DFT results

At the r2SCAN+rVV10 level, AgSi3As5 in P21/c shows an E_compound − E_competing phases of 55 meV atom⁻¹, a cohesive energy (E_coh) of 3.70 eV per atom and a density of states at the Fermi level of 0.08 per eV per atom.

At the r²SCAN level, triclinic AlNi2W in P-1 shows an E_compound − E_competing phases of 69 meV atom⁻¹ and a density of states at the Fermi level of 0.42 per eV per atom.

According to r²SCAN, monoclinic Pt9Si in C2/m has an E_compound − E_competing phases of 4 meV atom⁻¹ and a density of states at the Fermi level of 1.23 per eV per atom.

According to r²SCAN, GaHfN in Pm has an E_compound − E_competing phases of 59 meV atom⁻¹ and a density of states at the Fermi level of 0.16 per eV per atom.

At the r2SCAN+U level, triclinic Al4CuLaO24Os4Sr6 in P1 shows an E_compound − E_competing phases of 45 meV atom⁻¹.

At the r²SCAN level, triclinic CNb3Ti2 in P-1 shows an E_compound − E_competing phases of 22 meV atom⁻¹ and a density of states at the Fermi level of 0.95 per eV per atom.

According to r2SCAN+rVV10, monoclinic AlHgSb3Si in Pm has an E_compound − E_competing phases of 55 meV atom⁻¹, a cohesive energy (E_coh) of 2.97 eV per atom and a density of states at the Fermi level of 0.13 per eV per atom.

According to vdW-DF-cx, orthorhombic GaSe (gallium(II) selenide) in Pbca has an E_compound − E_competing phases of 84 meV atom⁻¹.

At the r2SCAN+rVV10 level, monoclinic Te6TiZn2Zr in Pm shows an E_compound − E_competing phases of 38 meV atom⁻¹, a cohesive energy (E_coh) of 3.67 eV per atom and a density of states at the Fermi level of 0.19 per eV per atom.

At the r2SCAN+rVV10 level, ZrCoNi2P in Pmm2 shows an E_compound − E_competing phases of 36 meV atom⁻¹, a cohesive energy (E_coh) of 5.61 eV per atom and a density of states at the Fermi level of 0.73 per eV per atom.

At the r2SCAN+rVV10 level, orthorhombic Ca5P3 in Pnma shows an E_compound − E_competing phases of 28 meV atom⁻¹ and a cohesive energy (E_coh) of 3.98 eV per atom.

According to r2SCAN+rVV10, monoclinic AsGaO6Ti in P21/c has an E_compound − E_competing phases of 6 meV atom⁻¹.

According to r2SCAN+U, triclinic Fe4H2K2Mn7O22 in P1 has an E_compound − E_competing phases of 35 meV atom⁻¹.

According to r²SCAN, orthorhombic Mn2NiSi3 in P212121 has an E_compound − E_competing phases of 29 meV atom⁻¹ and a density of states at the Fermi level of 0.36 per eV per atom.

At the r²SCAN level, monoclinic Co3N4Ti2Y in C2/m shows an E_compound − E_competing phases of 110 meV atom⁻¹, a cohesive energy (E_coh) of 5.78 eV per atom and a density of states at the Fermi level of 0.30 per eV per atom.

At the r²SCAN level, tetragonal Mn3Pd in P-4m2 shows an E_compound − E_competing phases of 4 meV atom⁻¹, a cohesive energy (E_coh) of 3.72 eV per atom and a density of states at the Fermi level of 0.58 per eV per atom.

At the r2SCAN+rVV10 level, triclinic BiFMg2Se3 in P-1 shows an E_compound − E_competing phases of 65 meV atom⁻¹ and a cohesive energy (E_coh) of 3.72 eV per atom.

According to r²SCAN, tetragonal Ni4PdPt in P4/mmm has an E_compound − E_competing phases of 24 meV atom⁻¹.

According to r2SCAN+U, CaZn3Fe8O16 in C2 has an E_compound − E_competing phases of 27 meV atom⁻¹.

At the r2SCAN+U level, monoclinic Fe2TiO5 (ferric titanate) in C2/m shows an E_compound − E_competing phases of 66 meV atom⁻¹.

At the r²SCAN level, triclinic Al4Ge5Pt in P-1 shows an E_compound − E_competing phases of 2 meV atom⁻¹ and a density of states at the Fermi level of 0.14 per eV per atom.

At the r²SCAN level, Ti4MnInGaAl in Pmmm shows an E_compound − E_competing phases of 72 meV atom⁻¹ and a density of states at the Fermi level of 0.65 per eV per atom.

According to B3LYP, monoclinic AlCa3O12TbTi3 in Pc has an E_compound − E_competing phases of 32 meV atom⁻¹.

At the r²SCAN level, monoclinic AlFe3Pt8 in C2/m shows an E_compound − E_competing phases of 24 meV atom⁻¹ and a density of states at the Fermi level of 0.53 per eV per atom.

At the r2SCAN+U level, monoclinic VOF (vanadium(III) oxyfluoride) in P2/m shows an E_compound − E_competing phases of 54 meV atom⁻¹.

According to r²SCAN, monoclinic AlO5RhZr in P21/c has an E_compound − E_competing phases of 64 meV atom⁻¹.

According to r2SCAN+U+rVV10, orthorhombic FeBr2 (ferrous bromide) in Pnma has an E_compound − E_competing phases of 20 meV atom⁻¹.

At the r²SCAN level, orthorhombic AuC6Co2Ti6 in Cmme shows an E_compound − E_competing phases of 70 meV atom⁻¹ and a density of states at the Fermi level of 0.31 per eV per atom.

According to r²SCAN, BaSr3Pt5 in Pbcm has an E_compound − E_competing phases of 8 meV atom⁻¹ and a density of states at the Fermi level of 0.30 per eV per atom.

At the r²SCAN level, orthorhombic BCFeLu in Pmc21 shows an E_compound − E_competing phases of 173 meV atom⁻¹ and a density of states at the Fermi level of 0.18 per eV per atom.

At the r2SCAN+rVV10 level, ZrV2S5 in P-1 shows an E_compound − E_competing phases of 27 meV atom⁻¹.

At the r²SCAN level, Cs4(CN)I3 in Cm shows an E_compound − E_competing phases of 37 meV atom⁻¹.